Simulation summary

We ran HSE06 hybrid DFT on SnO(SO4) [#19] and found that its calculated lowest direct bandgap is 4.17 eV and its ρ is 3.96 g cm⁻³.
When the (010) surface of TaNi6Te2 [Cmmm] (no spin) is calculated with r2SCAN meta-GGA, the E_vac − EF is 4.1 eV.
We ran r2SCAN meta-GGA on the (061) surface of ThCoGe2 [#63] and found that its r²SCAN adsorption energy E_ads of molecularly adsorbed H2 is -0.30 eV.
We ran r2SCAN meta-GGA on Cs8Co3FeW3ReN14 [#1] and found that its formation enthalpy is -0.4 eV/atom.
When the (20-1) surface of La2Gd4O9 [C2/m] (slab: large) is calculated with the study of adsorption in HSE06+D4 (starting from r2SCAN's structures), the E_ads of OH (HSE06+D4) is 1.60 eV.
We ran r2SCAN meta-GGA on Co2NiIr [Cmcm] and found that its shear modulus G is 110 GPa and its Young's modulus (Y) is 287 GPa.
When Ir13O26(O2) [#10] is calculated with r2SCAN meta-GGA (remark: the magnetic order is undecided), the highest magnetic moment on any atom is 0.19 μ_B, the spontaneous magnetization is 0.00 T, the unsigned degree of spin polarisation at EF is 6 % and the energy advantage of parallel spin alignment over the best alternative arrangement is 0.0 meV per magnetic atom.
We ran r2SCAN meta-GGA on SrNb3O6 [#174] and found that its ρ is 5.37 g cm⁻³, its signed distance to the hull of all other phases (positive above) is 86 meV per atom, its E_coh per atom is 6.61 eV/atom and its density of states at the Fermi energy is 0.19 per eV per atom.
When Zr2VMnGe2 [#115] is calculated with r2SCAN meta-GGA, the magnetic moment is 0.0 μ_B/atom.
We ran r2SCAN meta-GGA on the (11-2) surface of La2TiVO6 [#14] and found that its surface energy per unit area is 1.3 J/m^2.
When Li2FeO2 [#71] is calculated with r2SCAN+U, the incompressibility is 95 GPa.
We ran r2SCAN meta-GGA on a H_{i} center in Mg7In2 [#162] (remark: in a cell of 9 atoms) and found that its H binding energy (one added atom) is 0.02 eV and its volume change on inserting one H atom is 2.0 Å³.
When silver tantalate (AgTaO3) [#148] is calculated with HSE06 hybrid DFT, the calculated electronic band gap is 3.9 eV.
We ran r2SCANh on Cs6Ag3Ta2SbTe12 [#70] and found that its calculated electronic band gap is 1.1 eV.
We ran r2SCAN meta-GGA on the (001) surface of ordered Mg0.25Cd0.5Zn0.25Te [#82] and found that its surface energy per unit area is 0.5 J/m^2.
We ran r2SCAN meta-GGA on NbOsSi2 [#55] and found that its shear modulus G is 112 GPa and its Young's modulus (Y) is 290 GPa.
When calcium pyrovanadate (Ca2V2O7) [#2] is calculated with r2SCAN meta-GGA, the shear modulus G is 42 GPa and the Young's modulus (Y) is 106 GPa.
When SrMg2Ni9 [#127] is calculated with r2SCAN meta-GGA, the cell volume per atom is 13 Å3/atom.
When Sr10Ce2Cu3O6N6 [#71] is calculated with r2SCAN meta-GGA, the cell volume per atom is 17 Å3/atom.
We ran HSE06 hybrid DFT on Cd2Zn2PSe2Br [#7] and found that its calculated electronic band gap is 2.1 eV.
When molybdenum dichloride dioxide (MoO2Cl2) [#36] is calculated with r2SCAN+rVV10, the magnetic moment is 0.0 μ_B/atom.
When Ni4Al7Se2 [#166] is calculated with r2SCAN meta-GGA, the cell volume per atom is 16 Å3/atom.
We ran r2SCAN+U+rVV10 on Pb2Mn3O8 [R-3m] and found that its exfoliation energy normalised by in-plane area is 22.7 meV/Å² and its exfoliation energy excluding the vdW contribution is 5.8 meV/Å².
When Rb2ZnSiH6 [#166] is calculated with r2SCAN meta-GGA, the formation enthalpy is -0.2 eV/atom.